- La8Co2Ni (Cm, No. 8): DFT (r2SCAN) La 5d contribution to N(EF) in states per eV per La atom 0.95, La 4f contribution to N(EF) in states per eV per La atom 0.093, Co 3d contribution to N(EF) in states per eV per Co atom 0.53, Ni 3d contribution to N(EF) in states per eV per Ni atom 0.29
- Ba2PtRhO6 (C2/m): DFT (r2SCAN) Ba 5d contribution to N(EF) in states per eV per Ba atom 0.045, Pt 5d contribution to N(EF) in states per eV per Pt atom 0.39, Rh 4d contribution to N(EF) in states per eV per Rh atom 1.32, O 2p contribution to N(EF) in states per eV per O atom 0.25
- Zr2RhGa2 (C2/m, No. 12): DFT (r2SCAN) Zr 4d contribution to N(EF) in states per eV per Zr atom 0.88, Rh 4d contribution to N(EF) in states per eV per Rh atom 0.43, Ga 4s contribution to N(EF) in states per eV per Ga atom 0.017, Ga 4p contribution to N(EF) in states per eV per Ga atom 0.23
- CrB-type vanadium monoboride (Cmcm, No. 63): DFT (r2SCAN) V 3d contribution to N(EF) in states per eV per V atom 0.52, B 2p contribution to N(EF) in states per eV per B atom 0.034
- CaZnSb2 (Pnma, No. 62): r2SCAN+rVV10 Ca 3d contribution to N(EF) in states per eV per Ca atom 0.088, Zn 3d contribution to N(EF) in states per eV per Zn atom 0.001, Sb 5s contribution to N(EF) in states per eV per Sb atom 0.002, Sb 5p contribution to N(EF) in states per eV per Sb atom 0.077
- Fe2Ir3Zn (P4/mmm, No. 123): DFT (r2SCAN) Fe 3d contribution to N(EF) in states per eV per Fe atom 0.41, Ir 5d contribution to N(EF) in states per eV per Ir atom 0.30, Zn 3d contribution to N(EF) in states per eV per Zn atom 0.010
- LaCu2Al9 (I4_1/amd, No. 141): DFT (r2SCAN) La 5d contribution to N(EF) in states per eV per La atom 0.79, La 4f contribution to N(EF) in states per eV per La atom 0.18, Cu 3d contribution to N(EF) in states per eV per Cu atom 0.11, Al 3p contribution to N(EF) in states per eV per Al atom 0.26
- Li4RhH4 (I4/m, No. 87): DFT (r2SCAN) Rh 4d contribution to N(EF) in states per eV per Rh atom 0.34, H 1s contribution to N(EF) in states per eV per H atom 0.047
- Hf3Ti7Ga3Sb3 (P-62m, No. 189): DFT (r2SCAN) Hf 5d contribution to N(EF) in states per eV per Hf atom 0.51, Ti 3d contribution to N(EF) in states per eV per Ti atom 0.85, Ga 4s contribution to N(EF) in states per eV per Ga atom 0.004, Ga 4p contribution to N(EF) in states per eV per Ga atom 0.070, Sb 5s contribution to N(EF) in states per eV per Sb atom 0.003, Sb 5p contribution to N(EF) in states per eV per Sb atom 0.049
- Zr3CN2 (P-3m1, No. 164): DFT (r2SCAN) Zr 4d contribution to N(EF) in states per eV per Zr atom 0.46, C 2p contribution to N(EF) in states per eV per C atom 0.13, N 2p contribution to N(EF) in states per eV per N atom 0.11
- Li4Pu3ZrS8 (R-3m, No. 166): DFT (r2SCAN) Pu 6d contribution to N(EF) in states per eV per Pu atom 0.28, Pu 5f contribution to N(EF) in states per eV per Pu atom 1.79, Zr 4d contribution to N(EF) in states per eV per Zr atom 0.84, S 3p contribution to N(EF) in states per eV per S atom 0.050
- CaLa2InC (P4/mmm): DFT (r2SCAN) Ca 3d contribution to N(EF) in states per eV per Ca atom 0.37, La 5d contribution to N(EF) in states per eV per La atom 0.85, La 4f contribution to N(EF) in states per eV per La atom 0.11, In 5s contribution to N(EF) in states per eV per In atom 0.023, In 5p contribution to N(EF) in states per eV per In atom 1.69, C 2p contribution to N(EF) in states per eV per C atom 0.82
- Dy3Zn11 (Immm, No. 71): DFT (r2SCAN) Dy 5d contribution to N(EF) in states per eV per Dy atom 1.04, Zn 3d contribution to N(EF) in states per eV per Zn atom 0.010
- Ag5TeS6 (C2/m, No. 12): DFT (r2SCAN) Ag 4d contribution to N(EF) in states per eV per Ag atom 0.32, Te 5s contribution to N(EF) in states per eV per Te atom 0.22, Te 5p contribution to N(EF) in states per eV per Te atom 0.10, S 3p contribution to N(EF) in states per eV per S atom 0.77
- La6Ge3TeS2 (C2/m, No. 12): r2SCAN+rVV10 La 5d contribution to N(EF) in states per eV per La atom 0.13, La 4f contribution to N(EF) in states per eV per La atom 0.032, Ge 4s contribution to N(EF) in states per eV per Ge atom 0.00, Ge 4p contribution to N(EF) in states per eV per Ge atom 0.26, Te 5s contribution to N(EF) in states per eV per Te atom 0.00, Te 5p contribution to N(EF) in states per eV per Te atom 0.054
- B2 LuMg (Pm-3m): DFT (r2SCAN) Lu 5d contribution to N(EF) in states per eV per Lu atom 1.62, Lu 4f contribution to N(EF) in states per eV per Lu atom 0.001
- Y2Ni3GaSi4 (P-4m2, No. 115): DFT (r2SCAN) Y 4d contribution to N(EF) in states per eV per Y atom 0.41, Ni 3d contribution to N(EF) in states per eV per Ni atom 0.30, Ga 4s contribution to N(EF) in states per eV per Ga atom 0.028, Ga 4p contribution to N(EF) in states per eV per Ga atom 0.12, Si 3p contribution to N(EF) in states per eV per Si atom 0.20
- AgSbTe (C2/m, No. 12): r2SCAN+rVV10 Ag 4d contribution to N(EF) in states per eV per Ag atom 0.067, Sb 5s contribution to N(EF) in states per eV per Sb atom 0.048, Sb 5p contribution to N(EF) in states per eV per Sb atom 0.45, Te 5s contribution to N(EF) in states per eV per Te atom 0.016, Te 5p contribution to N(EF) in states per eV per Te atom 0.35
- Sc3NiRh2Ga3 (P-62m): DFT (r2SCAN) Sc 3d contribution to N(EF) in states per eV per Sc atom 0.56, Ni 3d contribution to N(EF) in states per eV per Ni atom 0.47, Rh 4d contribution to N(EF) in states per eV per Rh atom 0.30, Ga 4s contribution to N(EF) in states per eV per Ga atom 0.031, Ga 4p contribution to N(EF) in states per eV per Ga atom 0.53
- LaY2Cu (P4mm, No. 99): DFT (r2SCAN) La 5d contribution to N(EF) in states per eV per La atom 1.36, La 4f contribution to N(EF) in states per eV per La atom 0.12, Y 4d contribution to N(EF) in states per eV per Y atom 0.68, Cu 3d contribution to N(EF) in states per eV per Cu atom 0.12
- La2Pt3CuSn4 (P-4m2): DFT (r2SCAN) La 5d contribution to N(EF) in states per eV per La atom 0.63, La 4f contribution to N(EF) in states per eV per La atom 0.11, Pt 5d contribution to N(EF) in states per eV per Pt atom 0.21, Cu 3d contribution to N(EF) in states per eV per Cu atom 0.10, Sn 5s contribution to N(EF) in states per eV per Sn atom 0.042, Sn 5p contribution to N(EF) in states per eV per Sn atom 0.34
- La4MgAg5 (P4/mmm): DFT (r2SCAN) La 5d contribution to N(EF) in states per eV per La atom 1.43, La 4f contribution to N(EF) in states per eV per La atom 0.13, Ag 4d contribution to N(EF) in states per eV per Ag atom 0.078
- Ba6SbI5 (C2/m, No. 12): r2SCAN+rVV10 Ba 5d contribution to N(EF) in states per eV per Ba atom 0.90, Sb 5s contribution to N(EF) in states per eV per Sb atom 0.006, Sb 5p contribution to N(EF) in states per eV per Sb atom 0.083, I 5p contribution to N(EF) in states per eV per I atom 0.043
- La3Pt3In8 (C2/m, No. 12): DFT (r2SCAN) La 5d contribution to N(EF) in states per eV per La atom 0.63, La 4f contribution to N(EF) in states per eV per La atom 0.088, Pt 5d contribution to N(EF) in states per eV per Pt atom 0.21, In 5s contribution to N(EF) in states per eV per In atom 0.040, In 5p contribution to N(EF) in states per eV per In atom 0.28
- Nb5Rh (Cmmm, No. 65): DFT (r2SCAN) Nb 4d contribution to N(EF) in states per eV per Nb atom 0.71, Rh 4d contribution to N(EF) in states per eV per Rh atom 0.50
- NiPdAl2 (P4/mmm): DFT (r2SCAN) Ni 3d contribution to N(EF) in states per eV per Ni atom 0.44, Pd 4d contribution to N(EF) in states per eV per Pd atom 0.21, Al 3p contribution to N(EF) in states per eV per Al atom 0.26
- hcp Cu (P63/mmc): DFT (r2SCAN) Cu 3d contribution to N(EF) in states per eV per Cu atom 0.10
- Cu5Ag (Pmmm, No. 47): DFT (r2SCAN) Cu 3d contribution to N(EF) in states per eV per Cu atom 0.096, Ag 4d contribution to N(EF) in states per eV per Ag atom 0.049
- Ni6GeTe2 (I4mm, No. 107): DFT (r2SCAN) Ni 3d contribution to N(EF) in states per eV per Ni atom 0.59, Ge 4s contribution to N(EF) in states per eV per Ge atom 0.024, Ge 4p contribution to N(EF) in states per eV per Ge atom 0.28, Te 5s contribution to N(EF) in states per eV per Te atom 0.025, Te 5p contribution to N(EF) in states per eV per Te atom 0.40
- Tb3Au5Zn (Cmcm, No. 63): DFT (r2SCAN) Tb 5d contribution to N(EF) in states per eV per Tb atom 1.12, Au 5d contribution to N(EF) in states per eV per Au atom 0.060, Zn 3d contribution to N(EF) in states per eV per Zn atom 0.009
- Tl3Ce3InS8 (R-3m, No. 166): r2SCAN+rVV10 Tl 6s contribution to N(EF) in states per eV per Tl atom 0.003, Tl 6p contribution to N(EF) in states per eV per Tl atom 0.006, Ce 5d contribution to N(EF) in states per eV per Ce atom 0.011, Ce 4f contribution to N(EF) in states per eV per Ce atom 4.87, In 5s contribution to N(EF) in states per eV per In atom 0.002, In 5p contribution to N(EF) in states per eV per In atom 0.001
- CaPtCuGa2 (P4/nmm, No. 129): DFT (r2SCAN) Ca 3d contribution to N(EF) in states per eV per Ca atom 0.40, Pt 5d contribution to N(EF) in states per eV per Pt atom 0.24, Cu 3d contribution to N(EF) in states per eV per Cu atom 0.099, Ga 4s contribution to N(EF) in states per eV per Ga atom 0.064, Ga 4p contribution to N(EF) in states per eV per Ga atom 0.49